DFT results

Task: estimate the GAM result for YAu2Si2 in I4/mmm (+6.75% shear strain between [110] and [001]).
Answer: DOS near EF (about ±0.2 eV) 0.246 states/eV per atom, elastic strain energy 19.71 meV/atom and stress in shear 5.088 GPa

Task: estimate the HSE result for Ti2VC3 in Immm.
Answer: DOS near EF (about ±0.2 eV) 0.243 states/eV per atom, GH 225.9 GPa, VRH-averaged elastic modulus E 541.5 GPa, ν (Hill average) 0.199, polycrystalline longitudinal elastic wave velocity vl 10.62 km/s and S-wave velocity of the polycrystalline material 6.511 km/s

Task: estimate the r²SCAN result for ordered Ni4Sn0.5Ge0.5 in C2/m (on the lattice of Pd8SnGe).
Answer: DOS near EF (about ±0.2 eV) 1.035 states/eV per atom, spin polarization P close to the Fermi level -58.11 % and largest atomic spin magnetic moment 0.687 μ_B

Q: What does SOGGA11 give for δ′-Ti2N in I41/amd (-3% biaxial strain in the (100) plane, other dimensions held)?
A: The DOS near EF (about ±0.2 eV) is 0.446 states/eV per atom, the elastic strain energy is 33.38 meV/atom and the direction-averaged in-plane stress σip (positive for tension) is -14.24 GPa.

Task: estimate the DFT-LDA result for CrB-type TaB.
Answer: DOS near EF (about ±0.2 eV) 0.209 states/eV per atom and Fermi-surface average of vF 6.672 10⁵ m/s

Task: estimate the DFT-LDA result for ScRhPdCu in Pmmm.
Answer: DOS near EF (about ±0.2 eV) 0.557 states/eV per atom and Fermi-surface average of vF 4.094 10⁵ m/s

Q: What does vdW-DF3-opt2 give for TiAuAl in Immm?
A: The DOS near EF (about ±0.2 eV) is 0.879 states/eV per atom.

Q: What does HSE give for CsCl-type IrAl (-0.75% uniaxial strain along [001])?
A: The DOS near EF (about ±0.2 eV) is 0.142 states/eV per atom, the elastic strain energy is 0.884 meV/atom and the uniaxial tensile stress (negative in compression) is -2.802 GPa.

Task: estimate the GGA-PBEsol result for ZrZn5 in Cmmm.
Answer: DOS near EF (about ±0.2 eV) 0.362 states/eV per atom, GH 54.66 GPa, VRH-averaged elastic modulus E 139.5 GPa, ν (Hill average) 0.276, polycrystalline longitudinal elastic wave velocity vl 4.838 km/s and S-wave velocity of the polycrystalline material 2.691 km/s

Q: What does optB86b-vdW give for Ti2Pt2NiCuAl2 in P-4m2?
A: The DOS near EF (about ±0.2 eV) is 0.657 states/eV per atom.

Q: What does HSE give for MnFe2Si in Fm-3m (-1.6% biaxial strain in the (110) plane)?
A: The DOS near EF (about ±0.2 eV) is 0.336 states/eV per atom, the spin polarization P close to the Fermi level is -25.19 % and the largest atomic spin magnetic moment is 3.776 μ_B.

Q: What does DFT-LDA give for TiPt5P in P4/mmm?
A: The DOS near EF (about ±0.2 eV) is 0.607 states/eV per atom.

Task: estimate the HSE06+D3(BJ) result for AgBrCl in P21/m (+2% uniaxial strain along [010]).
Answer: DOS near EF (about ±0.2 eV) 0.531 states/eV per atom, elastic strain energy 1.377 meV/atom and uniaxial tensile stress (negative in compression) 0.844 GPa

Q: What does GGA-PBEsol give for LuAuGe in P63mc (+1% uniaxial strain along [1-100])?
A: The DOS near EF (about ±0.2 eV) is 0.196 states/eV per atom, the ħω_p (directional average) is 1.718 eV, the ρ × λ (directional average) is 79.72 10⁻¹⁶ Ω m², the elastic strain energy is 0.658 meV/atom and the uniaxial tensile stress (negative in compression) is 1.107 GPa.

Q: What does AM05 give for Zr2NbIr in Ama2 (on the lattice of Ta2NbIr)?
A: The DOS near EF (about ±0.2 eV) is 0.843 states/eV per atom.

Q: What does vdW-DF2 give for BaScMg in Imma?
A: The DOS near EF (about ±0.2 eV) is 1.701 states/eV per atom.

Q: What does TPSS give for TaTiNb4Si4 in P4/m (+0.5% biaxial strain in the (001) plane)?
A: The DOS near EF (about ±0.2 eV) is 0.554 states/eV per atom.

Q: What does WC give for C15 NbCr2 in Fd-3m (+2.4% uniaxial strain along [110])?
A: The DOS near EF (about ±0.2 eV) is 1.157 states/eV per atom.

Task: estimate the r2SCAN+D3(BJ) result for TiTe2 in R-3m.
Answer: DOS near EF (about ±0.2 eV) 0.412 states/eV per atom and Fermi-surface average of vF 4.050 10⁵ m/s

Q: What does MS2 give for Zr3MoIr2 in Cmmm (on the lattice of Ti3MoIr2)?
A: The DOS near EF (about ±0.2 eV) is 0.435 states/eV per atom.

Task: estimate the GGA-PBEsol result for PtCoO2 delafossite (+3% biaxial strain in the (10-10) plane, other dimensions held) (remark: doubtful: the average over energy may be far from the value at the Fermi level itself, and can even change the other way).
Answer: DOS near EF (about ±0.2 eV) 0.263 states/eV per atom

Q: What does r²SCAN give for Pb2Fe2OS2F2 in I4/mmm (-3% biaxial strain in the (001) plane) (remark: doubtful: the run may have ended in a false, metastable or unconverged electronic or spin state)?
A: The DOS near EF (about ±0.2 eV) is 0.222 states/eV per atom and the spin polarization P close to the Fermi level is -97.26 %.

Q: What does DFT-LDA give for MoTiSiGe3 in C2?
A: The DOS near EF (about ±0.2 eV) is 0.458 states/eV per atom.

Q: What does PBEsol+U+SOC give for ordered Sr0.5Ca1.5Zn in P4mm?
A: The DOS near EF (about ±0.2 eV) is 0.780 states/eV per atom.